Calculated properties

Ge₃Se₂Te (P2₁/m); HSE12s; computed smallest direct gap 0.714 eV
MoVSb₄ (Cm); r2SCAN; lowest optical phonon at the zone centre (negative if imaginary) 92.77 cm⁻¹
beta-MnB, -2% biaxial strain in the (100) plane; r2SCAN; net moment 1.04 μB/atom; vs experimental value: unstrained MnB (Pnma): saturation moment per atom = 0.96 μB (extrapolated to 0 K)
Hf₄N₄AtBr₃ (Fmm2); PET-MAD-S 1.6+D3(BJ) (machine-learned potential); bulk modulus 39 GPa
PdO2 (R-3m), on the lattice of NiO2; optPBE-vdW; computed band gap 1.22 eV
Sn₇Pd₅ (I4mm); PET-OMat-S (machine-learned potential); shear modulus (Hill average) 25.66 GPa; Young's modulus (Hill average) 69.61 GPa; elastic constant C11 127.2 GPa; elastic constant C12 66.02 GPa; elastic constant C13 56.42 GPa; elastic constant C33 115.7 GPa
CdCaAsH (P6₃mc), +1.5% uniaxial strain along [11-20]; r²SCAN+D3(BJ); volume 19.9 Å³/atom
GaAl2P3 (Cmc21); r²SCAN+D3(BJ)-ATM; computed smallest direct gap 2.172 eV
HgCa₂NAs (P4/mmm); r2SCAN; elastic constant C33 143.0 GPa; elastic constant C44 38.72 GPa; Poisson's ratio (Hill average) 0.254; longitudinal speed of sound in a polycrystal 4.589 km/s; transverse speed of sound in a polycrystal 2.636 km/s; elastic Debye temperature 319.0 K
Bi₂ScS₄Br (C2/m); PBEsol (remark: doubtful: it relaxed to a cell whose proportions differ from the given one's by over 8%); bulk modulus 44 GPa
InGa2P2As (I-4m2), +2.4% biaxial strain in the (001) plane; PBEsol; volume 23.2 Å³/atom
Sn₂TeSe₂S₄ (C2); LDA (remark: doubtful: the gap is so narrow that the bands may be inverted); hole mass (harmonic mean over directions) 0.465 m_e
PbInScI₆ (P312); PET-OMat-S (machine-learned potential); energy of formation -1.01 eV/atom
Zn₄AuIr₂ (Cmmm); SevenNet-l3i5 (machine-learned potential); lowest optical phonon at the zone centre (negative if imaginary) 48.84 cm⁻¹
ZnTaHf (Fmmm); MACE-MPA-0 (machine-learned potential); energy of formation -0.01 eV/atom
Pb₄SiGe₃ (R3m); HSE06; volume 30.1 Å³/atom
SnAg₂Au (P4/mmm); PBEsol; elastic constant C13 93.06 GPa; elastic constant C33 136.6 GPa; elastic constant C44 23.67 GPa; Drude plasma energy (mean over directions) 7.897 eV; Drude plasma energy (in the basal plane) 8.032 eV; Drude plasma energy (along c) 7.620 eV
Ga₅P₄Sb (R3m); PBEsol; lowest optical phonon at the zone centre (negative if imaginary) 40.16 cm⁻¹
Cu3Au-type InPt₃; optB88-vdW (remark: without LO-TO splitting); top optical phonon 175 cm-1
hexagonal Na₃Sb, at 4 GPa; GW (G0W0@HSE06); computed smallest direct gap 1.918 eV; vs experimental value: Na3Sb (hexagonal, P63/mmc): band gap = 1.1 eV (n-type photocathode)
CsMgRbF₄ (I4mm); HSE12; computed smallest direct gap 9.039 eV
Nb₄B₂SnTe (P-6m2), -1.2% uniaxial strain along [11-20]; HSE06; density of states within about 0.2 eV of the Fermi level 0.317 states/eV per atom; energy relative to the unstrained cell 1.487 meV/atom; uniaxial stress, positive in tension -2.659 GPa
FeGa2 (Pmmm); PET-OMat-S (machine-learned potential); shear modulus (Hill average) 60.56 GPa; Young's modulus (Hill average) 154.1 GPa; highest zone-centre vibration of the computed cell 312.0 cm⁻¹; Poisson's ratio (Hill average) 0.272; longitudinal speed of sound in a polycrystal 5.283 km/s; transverse speed of sound in a polycrystal 2.955 km/s
Ag2ZnGeS2Te2 (Fmm2), on the lattice of Ag2ZnSnS2Te2; PET-OMAD-S (machine-learned potential) (remark: without LO-TO splitting); top optical phonon 284 cm-1
BiSb₃S₄Te₂ (Cm), -2% uniaxial strain along [010]; rVV10; energy relative to the unstrained cell 2.392 meV/atom; uniaxial stress, positive in tension -1.367 GPa
Sc₂S₃ (C2/c); optB88-vdW; volume 20.9 Å³/atom
Cd₅Se₄Te (R3m); Stillinger-Weber (force field); bulk modulus 50 GPa
Pb4CdSnTe6 (P-3m1); r2SCAN; computed band gap 0.63 eV
Zn₃C (R-3m); r2SCAN; energy of formation 0.74 eV/atom
NiTaZrSi₃ (Amm2); HSE06; density of states within about 0.2 eV of the Fermi level 0.322 states/eV per atom
PdTiZr (P4/nmm), +1.6% biaxial strain in the (001) plane, other dimensions held; EAM (force field) (remark: doubtful: it relaxed to a cell whose proportions differ from the given one's by over 8%); energy relative to the unstrained cell 7.891 meV/atom; mean in-plane stress, positive in tension 4.017 GPa
Sb₂Al₃P₅ (I-4m2), at 3 GPa; HSE06; volume 22.4 Å³/atom